{"compound": "Al1 Fe3 Si2", "space_group": "P4/mmm", "method": "HSE06", "remark": "doubtful: it includes the strain energy of another functional's geometry", "formation enthalpy [eV/atom]": 0.01}
{"compound": "Hf2TaWSi2", "space_group": "Pmn21", "system": "2 + 2 superlattice", "method": "PET-OMat-S (machine-learned potential)", "Debye temperature derived from elastic moduli [K]": 365.9}